Compound  Case  Theory  Remark  Energy of the proposed path's top above the adsorbed reactant [eV]
MoOCl4* → MoOCl3* + Cl* on Mo(110) precovered with 5.3 NH/nm²  1.12 nm² cell  rev-vdW-DF2  this method missed its lab check on clean surfaces' barriers; the layer rearranges into a higher form than its reference, and a lower one may exist; a pose with a barely broken bond is lower; an adsorbed state may be short-lived; it may split as it lands; no saddle, as the path falls straight to the products; the top lies below the separated reactants or products  -0.01
Ru(CH3C(CH2)CHC(CH2)CH2)* → Ru* + CH3C(CH2)CHC(CH2)CH2* on Ru(10-15)  -  RPBE//rev-vdW-DF2  an earlier saddle may be higher; no saddle, and the path may rise further  0.72
the reaction SiH2I* → SiHI* + H* on Si-terminated hexagonal MoSi2(10-11)  -  optB88-vdW//rev-vdW-DF2  the same calculation in rev-vdW-DF2 missed its lab check; the surface itself rearranges; no saddle, as the path falls straight to the products  0.03